At the DFT-r2SCAN level, Be on Ta's site in TaN (space group P-62m) (the lowest of the inequivalent sites) (remark: not checked against measurements; may not be converged with the cell's size) shows a solution energy of Be relative to bulk Be and bulk Ta of 2.15 eV.
At the RPBE on r²SCAN geometries level, a Ta substitutional on Pd (TaPd) in dipalladium silicide (Pd2Si) (space group P-62m) (most stable of the symmetry-inequivalent sites, chemical-potential limits from the pure elements or the onset of spontaneous vacancies, other compounds neglected) (remark: not checked against measurements) shows a solution energy of Ta under Pd-rich conditions, relative to bulk Ta of 1.10 eV and a solution energy of Ta under Si-rich conditions, relative to bulk Ta of 0.11 eV.